Computed values

Q: What does r2SCAN give for orthorhombic ZrMoP$_{2}$ (zirconium molybdenum phosphide) [Imm2, no. 44]?
A: The magnetization M is 0.00 μ_B/atom.

Task: estimate the r²SCAN+rVV10 result for monoclinic S$_{4}$SiSr$_{2}$ [P2$_{1}$, no. 4].
Answer: volume 24.1 Å³ per atom

Q: What does r2SCAN give for trigonal As$_{4}$Hg$_{3}$O$_{12}$ [P-31m, no. 162]?
A: The formation enthalpy is -1.09 eV per atom.

Q: What does HSE06 give for rhombohedral BrF$_{2}$K [R-3m, no. 166]?
A: The magnetization M is 0.00 μ_B/atom.

Task: estimate the r2SCAN result for monoclinic AlVO$_{4}$ (aluminum vanadate) [C2/m, no. 12].
Answer: magnetization M 0.00 μ_B/atom

Task: estimate the r²SCAN+rVV10 result for SrCa2I6 [P-31m].
Answer: volume 42.4 Å³ per atom

Task: estimate the r2SCAN result for cubic intermetallic Li$_{2}$PdPb [F-43m, no. 216].
Answer: formation enthalpy -0.47 eV per atom

Task: estimate the HSE06 result for CsC2O2 [C2/m].
Answer: theoretical min. direct gap 4.29 eV

Task: estimate the r2SCAN result for rhombohedral Cs$_{2}$NaI (cesium sodium iodide) [R-3m, no. 166].
Answer: theoretical bandgap energy 0.00 eV

Task: estimate the r²SCAN+rVV10 result for monoclinic ClS$_{4}$Sb$_{3}$ [C2/m, no. 12] (remark: without LO-TO splitting).
Answer: ω$_{max}$(Γ) 297 cm-1

Task: estimate the r²SCAN+rVV10, from the Fermi surface result for Y2HgZn3 [P6/mmm].
Answer: ⟨ω$_{p}$⟩ 4.70 eV

Task: estimate the Boltzmann equation in PET-OMat, on a structure that the potential relaxed and DFT didn't result for UMgBa2O6 [Fm-3m, #225] (temperature: 300).
Answer: off-diagonal share of the lattice thermal conductivity at 300 K in an MLIP-based BTE calculation 12 %, fractional four-phonon scattering rate Γ$_{4}$/Γ$_{tot}$ of heat-carrying phonons at 300 K from the Boltzmann transport equation (BTE) using an ML interatomic potential 17 % and κ-weighted median phonon MFP (MLIP, BTE, 300 K) 4.0 nm

Q: What does r²SCAN+D4 give for orthorhombic AsBrZr [Pmmn, no. 59]?
A: The volume is 27.2 Å³ per atom.

Q: What does r2SCAN give for monoclinic ZrNI (zirconium nitride iodide) [C2/c, no. 15]?
A: The ε$_{∞}$ is 5.70.

Q: What does HSE06 give for monoclinic BaI$_{4}$ (barium iodide) [Cm, no. 8]?
A: The theoretical bandgap energy is 2.53 eV.

Task: estimate the HSE06 result for tetragonal scheelite bismuth vanadate.
Answer: theoretical min. direct gap 3.33 eV and theoretical band gap with SOC 3.05 eV

Task: estimate the r²SCAN+rVV10 result for orthorhombic KLi$_{2}$Ni$_{2}$N$_{2}$ (potassium lithium nickel nitride) [Cmmm, no. 65].
Answer: magnetization M 0.00 μ_B/atom

Task: estimate the LDA result for Cr2AlC MAX phase [P63/mmc].
Answer: absorption length at 30.4 nm (TDDFT) 36.7 nm, absorption length at 58.4 nm (TDDFT) 10.3 nm, reflectivity at 30.4 nm (TDDFT) 0.34 % and reflectivity at 58.4 nm (TDDFT) 15.0 %

Task: estimate the r2SCAN result for Sn2Nb2O7 [Fd-3m].
Answer: hole effective mass in the heaviest direction 4.59 mₑ, energy separation between the highest and second-highest valence bands at the VBM k-point 0.00 eV, smallest vertical gap to the next band up among states near the conduction band edge 0.00 eV, smallest energy separation to the next band among states near the valence band maximum 0.00 eV, splitting between the spin-up and spin-down conduction band minima 0.00 eV and magnitude of the exchange splitting of the valence band edge 0.00 eV

Task: estimate the rev-vdW-DF2 result for orthorhombic AgF$_{5}$Se [Fmm2, no. 42].
Answer: theoretical bandgap energy 3.05 eV

Task: estimate the PBEsol result for trigonal Na$_{9}$Ga$_{25}$N$_{25}$ (sodium gallium nitride) [P3m1, no. 156] (wavelength: 1064, thickness: 10).
Answer: CIELAB red–green component -7, CIELAB yellow-blue coordinate b* -8, CIELAB chroma 10, solar absorptivity of a planar surface 65 %, luminous transmittance in daylight (10 nm film) 88 % and width of the energy window where the principal components of Re ε differ in sign 0.00 eV

Task: estimate the r²SCAN with independent particles and HSE06's gap, where absorption reaches 1 per μm result for orthorhombic Mg$_{3}$MoN$_{4}$ (magnesium molybdenum nitride) [Pmn2$_{1}$, no. 31] (remark: by direct transitions alone, 0.07 eV above the indirect gap).
Answer: threshold energy hν for an absorption coefficient of 1 per micron 4.32 eV

Task: estimate the r2SCAN result for Na20Sr6P3 [P-3].
Answer: theoretical density 1.56 g/cm3, energy above the convex hull of competing phases 14 meV/atom, E$_{coh}$ per atom 1.78 eV per atom and electronic density of states at the Fermi level N(E$_{F}$) 0.41 per eV per atom

Task: estimate the PET-OMat, Reuss's bound at 300 K (on a structure that the potential relaxed and DFT didn't) result for tetragonal intermetallic ScZr$_{2}$Ga [P4/mmm, no. 123].
Answer: bulk modulus in the Reuss approximation at 300 K computed with a machine-learned force field 88 GPa